According to r²SCAN on HSE06 geometries, F at the N position complexed with a Ga monovacancy (F_N–V_Ga) in wurtzite gallium nitride (q = +1, S = 1, approx. Cs point group) (remark: the ground state is unsure) has a net spin on all the F atoms of 0.00 electrons, a net spin on all the Ga atoms of -0.03 electrons and a net spin on all the N atoms of 2.03 electrons. According to r²SCAN on HSE06 geometries, N at the O position complexed with a F interstitial (N_O–F_i) in low quartz (silica) (defect charge +1, electron spin 1/2, point symmetry ~C1) has a net spin on all the F atoms of 0.15 electrons, a net spin on all the N atoms of 0.75 electrons, a net spin on all the O atoms of 0.12 electrons and a net spin on all the Si atoms of -0.01 electrons. According to PBEsol on HSE06 geometries, F at the O position complexed with N at the O position (F_O–N_O) in monoclinic hafnium oxide (P21/c, #14) (-1 charge state, spin-1/2, at O sites with 4 and 3 Hf neighbors at average distances of 2.20 and 2.08 Å respectively, near-C1 symmetry) has a net spin on all the F atoms of 0.01 electrons, a net spin on all the Hf atoms of 0.63 electrons, a net spin on all the N atoms of 0.00 electrons and a net spin on all the O atoms of 0.36 electrons.